First-principles data

| Formula | Space group | Functional | Density of states within about 0.4 eV of the Fermi level [states/eV per atom] |
|---|---|---|---|
| AuNi3Sn4 | P2/m | PBEsol | 0.474 |